We ran B3LYP-D4/C-PCM with no outer waters on aqueous [B(C2O4)(OH)(H2O)] (tetrahedral, singlet, ligand bound by 2 carboxyl O; ligand, in any protonation state: oxalate) and found that its length of the shortest bond between B and a carboxyl O of the ligand is 1.483 Å, its d_max(B–O_carboxyl) is 1.489 Å, its d(B–OH) is 1.387 Å and its B–OH₂ distance is 1.563 Å.